{"formula": "MgS2", "sg": "P63/mmc", "xc": "LDA", "calculated band gap [eV]": 0.8}
{"formula": "ScAlO3", "sg": "R32", "case": "on the lattice of GaAlO3", "xc": "mBJ", "calculated band gap [eV]": 6.1}